Computed values

Compound & Space group & System & Functional & Remark & Result \\
\hline
β-phase Si3N4 (0001) surface with areal densities of 6.0 NH2/nm² and 6.0 NH/nm² & - & band of the antisymmetric C-H stretch of CH3 bonded to N (the lower in wavenumber of 2 such; 3 modes per cell) at the reacting site after the step N-H* + Hf(NMe2)4 → N-Hf(NMe2)3* + HNMe2, cell area 1.5 nm² & rev-vdW-DF2 & such values missed their lab check in r2SCAN+rVV10; the product may have lower forms & intensity-weighted ⟨ν̃_harm⟩ 2847 cm^-1 \\
cyclo[CH(SiCl3)CHCHCHCH](ad) → C5H5(ad) + SiCl3(ad) step on the Si termination of hexagonal MoSi2(10-11) & - & - & RPBE//rev-vdW-DF2 & - & barrier height from the adsorbed reactant to the transition state 2.14 eV; apparent activation energy relative to the gas-phase reactant 1.91 eV \\
wurtzite GaN with Nd on 4.17% of the cation sites & - & stress-free, one quasi-random Ga46Nd2N48 cell, single domain & r²SCAN+rVV10 & - & clamped-ion piezoelectric coefficient e33 -0.89 C/m²; e33, ionic part 1.74 C/m²; clamped-ion elastic stiffness constant c33 441 GPa \\
wurtzite-phase AlN & - & (0001) film, -3% epitaxial strain & PBEsol & not checked against measurements & basal-plane static dielectric constant at fixed strain 7.84; static dielectric tensor component ε33 at fixed strain 9.24 \\
bcc Mo(211) roughened by a half-monolayer strip of its own atoms between two straight steps & - & step spacing ≈ 13.4 Å, surface cell area 73 Å² & r²SCAN + Boltzmann transport & this method missed its lab check & drift-momentum loss fraction 1 − p on electron scattering (specular = 0) 0.560; thickness-normalized surface resistivity contribution, Δρ·t per surface, thick film, current-direction average 6.42 μΩ cm nm; (ρ − ρ_bulk)·t per surface of a thick film (current along [1-1-1], ∥ steps) 4.41 μΩ cm nm; size-effect resistivity increase × thickness for one surface (thick film, J ∥ [01-1], J ⊥ steps) 8.41 μΩ cm nm \\
gaseous SnOF2 & - & name: difluorooxotin & binary-encounter-Bethe (BEB) theory on Hartree-Fock orbitals with an ωB97M-V threshold & not checked against measurements & total electron-impact ionization cross section Q_ion(12 eV) 0.0663 Å²; total electron-impact ionization cross section Q_ion(15 eV) 0.431 Å²; total electron-impact ionization cross section Q_ion(20 eV) 1.37 Å²; total electron-impact ionization cross section Q_ion(30 eV) 3.37 Å²; total electron-impact ionization cross section Q_ion(50 eV) 5.36 Å²; total electron-impact ionization cross section Q_ion(70 eV) 6.12 Å² \\
the reaction MoCl2* → MoCl* + Cl* on Mo/N-terminated β-Mo2N(001) & - & - & RPBE//rev-vdW-DF2 & this method puts whole depositions too far uphill & energy of reaction with all species adsorbed separately 0.18 eV \\
the gas-phase dissociation SiS2⁻ → SiS⁻ + S & - & - & ωB97M-V//ωB97X-D3(BJ) & not checked against measurements & D(0 K) 4.73 eV \\
S/Ni(100) with 8.3 S atoms nm⁻² adsorbed on the originally clean surface & - & removal of one surface atom as Ni(g), 0.96 nm² surface cell & r²SCAN+rVV10 & not checked against measurements; an upper bound & ΔE_rem (minimum over sites found, any ligands supplied by the surface) 6.21 eV \\
4H-SiC & - & Ca_Si defect, most stable geometry for each charge state & r2SCAN & the spin is unsure; not checked against measurements & relaxation volume in charge state 0 13.4 Å³; formation energy sensitivity to equibiaxial tensile strain in the (001) plane for the defect with charge 0, ∂E_form/∂ε -384 meV/%; strain derivative of the defect formation energy under uniaxial tension along [100], charge state 0 -154 meV/% \\
C54 TiSi2 & Fddd & As migration by the vacancy mechanism, path: the lowest for long-range travel along one line, on Si's site, paired with a vacancy of Si & RPBE & not checked against measurements & migration energy 0.82 eV \\
pristine TiN(100) & - & (benzene)(1,3-cyclohexadiene)ruthenium adsorbed, 1.16 nm² supercell & r²SCAN+rVV10 & not checked against measurements; the adsorbed molecule has a nearly broken bond & energy of molecular adsorption, with negative values meaning bound -1.19 eV \\